{"compound": "CaPt2In7", "space_group": "I4/mmm", "method": "r2SCAN+rVV10", "ρ_calc [g cm⁻³]": 8.99, "energy above the convex hull of competing phases [meV atom⁻¹]": 0, "cohesion energy [eV atom⁻¹]": 3.83, "DOS at the Fermi level [per eV per atom]": 0.30}